Calculated properties

We ran r²SCAN+U on NiAuF5 in C2/c and found that its Ni-site μ_spin magnitude (incl. SOC) is 1.73 Bohr magnetons.
When pyrite-type platinum dibismuthide in Pa-3 is calculated with r²SCAN+rVV10, the unscreened Drude plasma energy is 3.34 eV, the lowest plasmon energy ħω_pl is 14.52 eV, the LSPR quality factor −ε′/ε″ (λ = 633 nm) is 0.04, the solar absorptance αs (opaque) is 36 %, the T_vis of a 10 nm film is 13 % and the average interband contribution to Im(ε) in the 800–2500 nm range is 45.
We ran r²SCAN+U on Mg14ZnVO16 in Pmmm and found that its ⟨V_Bader⟩(Mg) is 4.5 Å3, its ⟨V_Bader⟩(Zn) is 8.4 Å3, its ⟨V_Bader⟩(V) is 9.3 Å3 and its ⟨V_Bader⟩(O) is 13.8 Å3.
We ran r2SCAN on Ca3Ni2Ga3 in Cmcm and found that its average Bader charge of Ca is 1.34 e, its average Bader charge of Ni is -0.95 e and its average Bader charge of Ga is -0.70 e.
We ran r2SCAN on BaCa2Al2Ge2 in Immm and found that its occupation n_5p per Ba atom is 5.9, its band center ε_5p − EF of occupied Ba states is -13.36 eV, its occupation n_3p per Al atom is 2.6, its band center ε_3p − EF of occupied Al states is -2.51 eV, its occupation n_4s per Ge atom is 1.5 and its band center ε_4s − EF of occupied Ge states is -8.30 eV.
We ran r2SCAN on CsRu(SO4)2 in C2/m and found that its me* at 20° from [10−1] is 42 m_e.
When Cu2VGe in P4/mmm is calculated with r2SCAN, the enthalpy of formation is -0.07 eV atom⁻¹.
When Ti4InBiN2 in P-6m2 is calculated with r2SCAN, the cell volume per atom is 15.0 Å3/atom.
We ran r²SCAN+rVV10 on CsBeInI4 in P21/m and found that its average Bader charge of Cs is 0.83 e, its average Bader charge of Be is 1.62 e, its average Bader charge of In is 0.68 e and its average Bader charge of I is -0.78 e.
When LaPuO2Br2 in P4mm is calculated with r²SCAN+rVV10, the electron DOS mass mde is 3.0 m_e, the effective DOS Nc (T = 300 K) is 1.3e+20 per cm³, the CB1–CB2 separation within the CBM spin channel is 0.10 eV, the spin splitting between the conduction band edges is 1.15 eV, the effective hole mass is 19 m_e and the m*_DOS,h is 8.7 m_e.
We ran r2SCAN on Mn in Cmcm and found that its bulk modulus B is 71 GPa. As measured, Mn (α, I-43m) has a bulk modulus of 120 GPa.
We ran r2SCAN on Cs3Ag2HP4O14 in P-1 and found that its me* is 2.80 m_e.
When YbNi4B in P6/mmm is calculated with r2SCAN, the plasma frequency is 2.47 eV, the root mean square (RMS) electron velocity on the Fermi surface is 1.44 ×10⁵ m/s, the ρ0λ product is 17.1 ×10⁻¹⁶ Ω m², the plasma frequency along the direction where it is lowest is 1.98 eV, the maximum plasma energy ħω_p is 3.24 eV and the figure of merit ρλ along the optimal transport axis is 10.6 ×10⁻¹⁶ Ω m².
When LaYO2Se in P21/m is calculated with r2SCAN, the electric field gradient Vzz at La is 5.90 ×10²¹ V/m², the EFG asymmetry (La) is 0.15, the magnitude of e²qQ/h at the La site is 29.4 MHz, the maximum lanthanum nuclear quadrupole resonance (NQR) frequency is 6.29 MHz, the electric field gradient Vzz at Y is 5.32 ×10²¹ V/m² and the EFG asymmetry (Y) is 0.94.
When La4Sc in I4/mmm is calculated with r2SCAN, the unscreened Drude plasma energy is 3.36 eV, the minimum unscreened plasma energy over polarizations is 2.35 eV, the lowest plasmon energy ħω_pl is 9.78 eV, the LSPR quality factor −ε′/ε″ (λ = 633 nm) is 0.48, the solar absorptance αs (opaque) is 34 % and the T_vis of a 10 nm film is 20 %.
We ran r2SCAN on VCo4Ni15 in P4/mmm and found that its enthalpy of formation is -0.02 eV atom⁻¹.